Compound  Space group  System  Method  Remark  Formation energy [eV/atom]
AlGaInP3  Imm2  -  PW91  -  -0.4
As4Co3F6O6  I-43m  -  PBE+U  -  -1.9
TiFePt2Ni4  Pmmm  -  DFT-LDA  -  -0.4
PbSiCSn  R3m  -  DFT (PBE)  doubtful: it includes the strain energy of another functional's geometry  0.5
HfO4W  Cmmm  -  DFT (PBEsol)  -  -2.6
Hg3Se3SnTe  P4mm  -  DFT-LDA  -  -0.2
Al2C4Mo3Ti3  P3m1  -  SevenNet-l3i5 (machine-learned potential)  -  -0.5
O6ScSr2V  P4/mmm  -  DFT (PBEsol)  -  -3.0
GeO4Te  Cmmm  -  DFT-LDA  -  -1.5
FeMnNiPt  Pmm2  -  MACE-MPA-0 (machine-learned potential)  -  -0.2
CoNi2Sn6  Immm  -  vdW-DF-cx  doubtful: it includes the strain energy of another functional's geometry  -0.1
MnNiTe2  R-3m  -  DFT (PBEsol)  -  0.0
HfO6Pb2Ti  Pmm2  -  DFT (PBEsol)  -  -2.5
STeW  P-6m2  -  rev-vdW-DF2  -  -0.4
B2FeGd2Rh5  P4/mbm  -  PBE+U  -  -0.6
CoIr3Si4  Pm  -  PET-OMat-S (machine-learned potential)  -  -0.6
BaCaF2I2  R3m  -  SevenNet-l3i5 (machine-learned potential)  -  -2.8
AlN2Y  P3m1  -  DFT-LDA  doubtful: it includes the strain energy of another functional's geometry  -1.6
Cd4SSe2Te  Pmm2  -  r2SCAN+rVV10  doubtful: it includes the strain energy of another functional's geometry  -0.6
Ba2PbTi3O9  P4/mmm  -  SevenNet-0 (machine-learned potential)  -  -2.9
VSnZrSe6  P3m1  -  rev-vdW-DF2  -  -0.7
Na2OS  P31m  -  rSCAN  doubtful: it includes the strain energy of another functional's geometry  -1.1
Al3AsSb2  I-4m2  -  SCAN  -  -0.3
MoSe4Ta  -  freestanding sheet  r2SCAN+rVV10  doubtful: it includes the strain energy of another functional's geometry  -0.7